| compound | space group | case | theory | remark | defect formation energy [eV] |
|---|---|---|---|---|---|
| HfZrTi3N5 | R3m, No. 160 | H_i× center, pure-element reservoirs, 40-atom supercell | PET-OMat-S (machine-learned potential) | - | 1.58 |
| Mg3Pb5S8 | Amm2, No. 38 | V_Pb× center (site 2 of 4), pure-element reservoirs, 32-atom supercell | PBEsol | doubtful | 1.83 |
| Sc4IrCu2Zn | R-3m | neutral Sc vacancy (14-fold site), 32-atom cell, from the pure elements | PBEsol | - | 2.90 |
| HfIr2Zn | Fm-3m | neutral Ir vacancy, 32-atom cell, from the pure elements | PBEsol | - | 1.75 |
| AuInCr4S8 | F-43m, No. 216 | V_S× center (next to 3 Cr and 1 In), pure-element reservoirs, 28-atom supercell | PBEsol | - | 2.38 |
| Si7Ge2Sn5 | Cm, No. 8 | V_Si× center (site 1 of 7), pure-element reservoirs, 42-atom supercell | LDA | doubtful: it includes the strain energy of another functional's geometry | 1.44 |
| Ca2Ag4ZnAl3 | P-4m2, No. 115 | O_i× center, pure-element reservoirs, 30-atom supercell | r²SCAN | - | -3.79 |
| SrMg2Zn2 | I4/mmm | neutral Zn vacancy, 25-atom cell, from the pure elements | HSE06 | doubtful: it includes the strain energy of another functional's geometry | 0.74 |
| BiSbTe2Se | - | Se_Te× center (site 1 of 4) in a sheet, pure-element reservoirs, 20-atom supercell | PBEsol+D3(BJ) | doubtful: it includes the strain energy of another functional's geometry | -0.09 |
| Ca2Ga5Al3 | P-4m2, No. 115 | Al_Ga× center (site 3 of 4), pure-element reservoirs, 30-atom supercell | PET-OMat-S (machine-learned potential) | - | 0.14 |
| Nb3W2Mo | P4mm, No. 99 | Mo_Nb× center (next to 4 Mo and 4 W), pure-element reservoirs, 24-atom supercell | PET-OMAD-S (machine-learned potential) | - | 0.13 |
| Hf2Nb2TiC5 | R3m, No. 160 | V_Nb× center (site 1 of 2), pure-element reservoirs, 40-atom supercell | MACE-MPA-0 (machine-learned potential) | - | 6.50 |